DFT results

[PBEsol on HSE06 geometries] m-O2Zr, Sc-vacancy pair (Sc_Zr–V_O), 0 charge state, spin-1/2, at the O site with 3 Zr neighbors at an average distance of 2.09 Å, near-C1 symmetry: spin population summed over all O atoms = 0.31 electrons, spin population summed over all Sc atoms = 0.13 electrons, spin population summed over all Zr atoms = 0.56 electrons